With transition-state theory on RPBE//r2SCAN+rVV10, we obtain for the reaction O-GeCl3* + NH3 → O-GeCl2(NH2)* + HCl (co-reactant's ligand exchange; following O-H* + GeCl4 → O-GeCl3* + HCl; the grafted Ge is bonded to one O of the surface) on (101)-oriented alpha-cristobalite SiO2 with a silanol number of 4.9 OH/nm2 (all single silanols) (1.63 nm² cell) (remark: r2SCAN+rVV10 missed its lab check on barriers) a log10 of the pseudo-first-order rate constant (s⁻¹) for reaction of a free site with the gas at 1 Torr and 100 °C of -3.2, a log10 of the pseudo-first-order rate constant (s⁻¹) for reaction of a free site with the gas at 1 Torr and 200 °C of -2.3, a log10 of the pseudo-first-order rate constant (s⁻¹) for reaction of a free site with the gas at 1 Torr and 300 °C of -1.7, a log10 of the pseudo-first-order rate constant (s⁻¹) for reaction of a free site with the gas at 1 Torr and 400 °C of -1.3, a log_10 k(100 °C) for barrier crossing by the adsorbed reactant (k in s⁻¹) of 5.8 and a log_10 k(200 °C) for barrier crossing by the adsorbed reactant (k in s⁻¹) of 7.2.
Calculations on the etch step PF3(g) → F (on 1 Ge) + PF2 (on 1 Ge) (PF3 breaking its P-F bond) on bare Ge(111), with adatoms and rest atoms (2×2) (1.66 nm² cell) with transition-state theory on RPBE//r2SCAN+rVV10 (remark: not checked against measurements; a lower path may exist) yield a log₁₀[r(1 Torr, 25 °C)/s⁻¹] for reaction from the gas phase (r per free site) of -21.3, a log₁₀[r(1 Torr, 250 °C)/s⁻¹] for reaction from the gas phase (r per free site) of -11.7 and a log₁₀[r(1 Torr, 600 °C)/s⁻¹] for reaction from the gas phase (r per free site) of -6.4.
With transition-state theory on HSE06-D3(BJ)//r2SCAN+rVV10, we obtain for the reaction GeH3SiH3(g) → GeH2SiH3* + H* (dissociative adsorption) at neighbouring atoms of two dimers in one row (bare Si and bare Si) on clean Si(001)-(2×1) surface (2.36 nm² cell) (remark: r2SCAN+rVV10 missed its lab check on barriers) a log10 of the pseudo-first-order rate constant (s⁻¹) for reaction of a free site with the gas at 1 Torr and 400 °C of 4.5, a log10 of the pseudo-first-order rate constant (s⁻¹) for reaction of a free site with the gas at 1 Torr and 600 °C of 3.7, a log10 of the pseudo-first-order rate constant (s⁻¹) for reaction of a free site with the gas at 1 Torr and 800 °C of 3.2, a log10 of the pseudo-first-order rate constant (s⁻¹) for reaction of a free site with the gas at 1 Torr and 1000 °C of 2.9, a log_10 k(400 °C) for barrier crossing by the adsorbed reactant (k in s⁻¹) of 9.4 and a log_10 k(600 °C) for barrier crossing by the adsorbed reactant (k in s⁻¹) of 9.9.